With rev-vdW-DF2//r2SCAN+rVV10, we obtain for the reaction O-H* + SiMe3(NMe2) → O-SiMe3* + HNMe2 (SiMe3(NMe2) = (dimethylamino)trimethylsilane) on aminated m-HfO2(001) slab carrying bridge-bonded NH2 (3.8 nm⁻²) and bridge-bonded OH (3.8 nm⁻²) (A = 1.06 nm² per cell) (remark: r2SCAN+rVV10 missed its lab check on barriers; a lower path may exist; the slab has a lower form) a surface reaction barrier starting from the adsorbed state of 2.04 eV and a ΔE‡ relative to the separated reactants of 1.44 eV.
With CCSD(T)//ωB97X-D3(BJ), we obtain for dissociative attachment of a free electron to an isolated TiCl molecule producing Ti and Cl⁻ (remark: not checked against measurements; a ground state's spin is unsure) a thermochemical threshold at 0 K of 0.70 eV.
With r2SCAN+rVV10, we obtain for the reaction O-AlMe(OiPr)* + H → O-Al(OiPr)* + CH4 (ligand's removal by a hydrogen atom; following O-H* + AlMe2(OiPr) → O-AlMe(OiPr)* + CH4; the grafted Al is bonded to one O and one OH of the surface) on hydroxylated (101) surface of α-cristobalite SiO2, 4.9 OH nm⁻², all single silanols (A = 1.63 nm² per surface cell) a zero-point correction to Ea from the adsorbed state of 0.11 eV, a zero-point energy correction to the transition-state energy relative to the separated reactants of 0.13 eV, a change in zero-point energy on adsorption, before reaction of 0.02 eV and a zero-point correction to ΔE_rxn, from the separated reactants to the separated products of 0.24 eV.
With DFT (r2SCAN), we obtain for an O atom (bonded to 2 In and 1 Ga; 2.71 Å from the defect) at an O vacancy holding two H (charge +2; as one H on metal and a hydroxyl; the missing O was bonded to 2 In and 1 Ga; nearest metals Ga at 1.7 Å, In at 2.0 Å, In at 2.4 Å, Ga at 3.3 Å and Zn at 3.8 Å) in amorphous InGaZnO4 of low density (4.75 g/cm³) (remark: not checked against measurements; a learned potential made the glass; without the cell's charged background, about 0.2 eV higher per unit of positive charge; with the core hole its sign may differ) a ΔEB(O 1s, initial state) with respect to the pristine-film O average of 0.26 eV and a ΔEB(O 1s, initial state) with respect to the same site in the defect-free cell of 0.42 eV.
With HSE06-D3(BJ)//r2SCAN+rVV10 with a CCSD(T) cluster correction, we obtain for the reaction SiH3(g) + Cl* → SiH3Cl(g) (abstraction by a radical) at a surface Si atom on chlorine-terminated Si(111) surface (in-plane supercell area of 1.15 nm²) (remark: not checked against measurements) an adsorption energy prior to reaction (negative values indicate binding) of -0.16 eV, a reaction energy after byproduct desorption, relative to the separated reactants of -0.56 eV, an E(adsorbed products before desorption) − E(separated reactants) of -0.89 eV and a gaseous product desorption energy of 0.32 eV.
With r2SCAN with HSE06 band edges, we obtain for Cd on the Si site (CdSi) in beta-SiC (remark: such peaks were too low in GaN) a PL band maximum ħω_max for radiative capture of a VBM hole in charge state -1 of 1.02 eV.
Calculations on the loss of one H atom from adsorbed CHCHCHCHCH to the Rh(111) surface, leaving CHCHCHCHC* and H* with rev-vdW-DF2 (remark: not checked against measurements) yield a reaction energy with each species adsorbed separately of -0.25 eV.
Calculations on Ti on a lattice site (TiFe) in bcc Fe (space group Im-3m, no. 229) with RPBE (remark: this method missed its lab check) yield a relaxation volume of 4.4 Å^3, a strain derivative of the formation energy under tensile biaxial strain in the (110) plane of -53 meV/% and a slope of defect formation energy vs. axial tensile strain, uniaxial stress in the [100] direction of -14 meV/%.
With RPBE//r2SCAN+rVV10, we obtain for the etch step NF3(g) → F (on 1 Re) + NF2 (on 1 Re) (NF3 breaking its N-F bond) on adsorbate-free Re(0001) (surface area of 1.05 nm² per cell) (remark: not checked against measurements) a pre-reaction adsorption energy, negative for a bound state of 0.24 eV and a reaction energy ΔEr from the isolated reactants to the product of -2.22 eV.
Calculations on the product complex of the gas-phase abstraction Ru(CH2CHCHCH2)(PhEt) + OH → Ru(cyclo[C(CHCH3)CHCHCHCHCH])(CH2CHCHCH2) + H2O (doublet; PhEt: ethylbenzene) with PW6B95-D3(BJ)//ωB97X-D3(BJ) (remark: not checked against measurements) yield an enthalpy relative to the separated reactants at 298 K of -140.4 kJ/mol.
Calculations on the step along [010] on the (100) surface of Cu (space group Fm-3m) (unreconstructed, one layer high, from the vicinal (401) surface with terraces 7.1 Å wide, for the Cu atom with 11 neighbours within 3.03 Å) with DFT (PBEsol) yield an outward displacement from the bulk position normal to the vicinal surface of 0.04 Å, a mean bond-length relaxation (d − d_bulk)/d_bulk of -0.4 % and an εd − EF (occupied states only) of -2.82 eV.
Calculations on polar orthorhombic (Pca21) HfO2 with W on 6.25% of the cation sites and compensating vacancies on 3.12% of the cation sites (stress-free, one quasi-random Hf29W2O64 cell, single domain, axis 1 the long one and 3 along the polarization as counted from fluorite) with DFT (PBEsol) (remark: not checked against measurements) yield an elastic stiffness C11 of 339 GPa, an elastic stiffness C22 of 356 GPa, an elastic stiffness C33 of 347 GPa, an elastic stiffness C23 of 117 GPa, an elastic stiffness C13 of 99 GPa and an elastic stiffness C12 of 131 GPa.
Calculations on the reaction TiCl4 → TiCl3* + Cl* at a full inhibitor layer of bis(dimethylamino)dimethylsilane (bound by SiMe2(NMe2)2 → SiC6H17N2* + ½ H2; 1.9 per nm²), less one molecule per cell, on bare ruthenium(0001) (surface cell area 1.57 nm², p = 10 Pa) with transition-state theory on rev-vdW-DF2//r2SCAN+rVV10 (remark: not checked against measurements; the product can fall back, so it assumes a further step that takes 1 s; with estimated vibrations) yield a log10(r_net / s⁻¹) per site at 150 °C, competing reactions neglected of 1.8, a log10(r_net / s⁻¹) per site at 250 °C, competing reactions neglected of 1.7 and a log10(r_net / s⁻¹) per site at 350 °C, competing reactions neglected of 1.5.
Calculations on 3C-SiC (F-43m) containing 3.0×10²¹ cm⁻³ of substitutional Ge_C (6.25% of the C sublattice) (neutral dopants arranged periodically, fixed undoped r2SCAN cell, without spin-orbit interaction) with DFT (r2SCAN) (remark: not checked against measurements) yield a change in energy with doping of the lowest level arising from valence band edge splitting of -0.674 eV, a spectral weight of the lowest sublevel of the split valence band edge of 40 %, a change in energy with doping of the next-to-lowest level arising from valence band edge splitting of 0.661 eV and a spectral weight of the second-lowest VBM-derived level of 56 %.
Calculations on Ti:HfO2 in the non-polar Pbcn phase, 6.25% Ti on cation sites (zero stress, one Hf30Ti2O64 special quasirandom structure (SQS)) with r2SCAN+rVV10 yield an average volume per cation of 36.02 Å^3.
Calculations on tungsten atom replacing sulfur in a free-standing 2H-MoS2 monolayer with rev-vdW-DF2 yield a charge state with the lowest formation energy at midgap EF of 0.00 e.
With ωB97X-D3(BJ), we obtain for gaseous Mo(NtBu)(NMe2)2⁻ (doublet, anion of: (tert-butylimido)bis(dimethylamido)molybdenum) a shortest center-to-ligand Mo-N distance of 1.742 Å, a longest Mo–N distance from the central atom to a ligand of 2.012 Å, a θ_min(N–Mo–N) of 115 ° and a maximum bond angle θ(N-Mo-N) of 123 °.
Calculations on the gas-phase reaction Zn(C2H5)F → ZnHF + C2H4 with r2SCAN-D4//PBE0-D3(BJ) (remark: not checked against measurements) yield a reaction enthalpy at 298 K of 112.2 kJ/mol.
With r2SCAN with HSE06 band edges, we obtain for Ni on the Sc site (NiSc) in ordered Sc0.125Al0.875N (space group Cm, no. 8) (ordered alloy) (remark: less sure for a partly filled d or f shell; the host's gap may be too narrow; this method missed its lab check) an ε(+/0) − Ev of 0.98 eV, an Ec − ε(+/0) of 4.37 eV, an ε(0/−) − Ev of 2.89 eV, an Ec − ε(0/−) of 2.46 eV, an ε(−/2−) − Ev of 4.89 eV and an Ec − ε(−/2−) of 0.46 eV.
Calculations on a defect pair of a C interstitial and a C interstitial (C_{i}–C_{i}) in diamond (C) (charge -1, spin 1/2, about C1 symmetry, nucleus: C with 3 C at 1.28 to 1.38 Å, part of the defect, 2.4 Å from the atom with the most spin) with DD-PBE0 on HSE06 geometries yield a ¹³C Fermi contact term a of 3.60 MHz, a b(¹³C) (where A∥ = a + 2b) of 5.05 MHz and a N↑ − N↓ in the atom's Voronoi cell of 0.036 electrons.
With r2SCAN+rVV10, we obtain for the reaction Al(Me2amd)* + F* + H(Me2amd)(g) → Al(Me2amd)2* + HF(g) (Me2amd = N,N'-dimethylacetamidinate) at a top Al atom (originally bonded to 3 F and 3 O) on fluorine-passivated α-Al2O3(0001) with 10.2 fluorine atoms per nm² (rebuilt surface, 1.37 nm² simulation cell) (remark: not checked against measurements; the starting site has a lower form; the surface has many rebuilt forms, and lower ones may exist) a reaction energy ΔE for taking up the ligand of -0.29 eV.
With r2SCAN+rVV10//rev-vdW-DF2, we obtain for a (010)-oriented surface of TiSi (titanium silicide) (space group Pnma, no. 62) (axes: 6.5 × 3.6 × 5.0 Å) (remark: not checked against measurements) a specific surface energy of 2.24 J/m2.
Calculations on gaseous SnHI3 (name: hydridotriiodotin) with ωB97M-V//ωB97X-D3(BJ) yield a positive-ion energy change on relaxing from the neutral's geometry of -0.64 eV and an anion relaxation energy (E_relaxed − E_neutral geometry) of -1.15 eV.
Calculations on an O atom (bonded to 4 In; 2.79 Å from the defect) at interstitial H (charge -1; as a hydroxyl; nearest metals In at 2.6 Å, In at 2.7 Å, In at 2.7 Å, In at 2.8 Å and In at 2.9 Å) in amorphous 10:1:1 indium-gallium-zinc oxide with HSE06 on r2SCAN geometries (remark: such values missed their lab check; a learned potential made the glass; it may ionize in a larger cell; metals trap two of the electrons, and in HSE06 such forms are almost never as stable as charge +1) yield a ¹⁷O quadrupolar coupling constant C_Q of 2.22 MHz.
With optB88-vdW//rev-vdW-DF2, we obtain for the surface reaction SiBr2Cl2(ads) → SiBr2Cl(ads) + Cl(ads) on C49-TiSi2(021) with Si termination (lattice parameters a < c < b) (remark: not checked against measurements) a reaction energy with each species adsorbed separately of -1.19 eV.
Calculations on the wet-etch step in which aqueous F⁻ breaks the Ge-H bond of the germanium model cluster GeH(GeH3)2-H (3 additional explicit water molecules, 1 M etchant, direct pathway without adduct formation) with B3LYP-D4/C-PCM (remark: this method missed its lab check; ωB97M-V's barriers for Ge and SiGe are far above those from measured etch rates) yield an increase in Gibbs energy at 25 °C across the pair of points setting the barrier in ωB97M-V of 172.1 kJ/mol.
With harmonic transition-state theory on RPBE//rev-vdW-DF2, we obtain for the loss of one H atom from adsorbed CH4 to the Mo(321) surface, leaving CH3* and H* a 300 °C reverse rate constant per site at unit coverages, log10(k/s⁻¹) of 0.3 and a log10 of the probability of reaction per surface impingement from the gas at 300 °C of -8.2.
Calculations on Hf0.5Zr0.5O2 in the tetragonal P42/nmc structure with Sc replacing 6.25% of the cations, charge-balanced by vacancies on 1.56% of the O sites (on a (111) polar-phase template at -2% epitaxial strain, in its own energetically favored orientation, one Hf15Zr15Sc2O63 quasirandom configuration) with DFT (PBEsol) (remark: not checked against measurements; the tetragonal cell is distorted, and is tetragonal only on average) yield a smallest pseudocubic lattice constant of 5.072 Å, an intermediate pseudocubic lattice parameter of 5.073 Å and a largest pseudocubic lattice parameter of 5.199 Å.
Calculations on indium-doped wurtzite Al0.83Sc0.17N (2.08% of cation sites) (zero external stress, single Al39Sc8InN48 SQS cell, lowest-lying free (unconstrained) switching path found, 48-f.u. cell) with DFT (r2SCAN) (remark: not checked against measurements) yield a polarization switching barrier of 78.6 meV per formula unit.